DFT results

Task: estimate the r2SCAN+rVV10 result for the reaction B-N + H2O → B-OH + H-N of one molecule with one B-N bond in SiBCN (amorphous, 8 at% H, model formula Si₂₈B₂₄N₅₄C₈H₁₀) (at one 1.45 Å bond picked for a low transition state, with the attacked B bonded to 3 N, and the leaving N to 1 H and 2 B at angles of 104° and 118° to the bond, at the transition state) (remark: the glass is a bond-switching model; the attacked bond doesn't fully break).
Answer: Bader charge on the attacked B atom 2.29 e, atoms-in-molecules (AIM) net charge of the leaving nitrogen -1.90 e, q_Bader(O of the molecule) -1.33 e and AIM charge on the hydrogen atom being transferred 0.59 e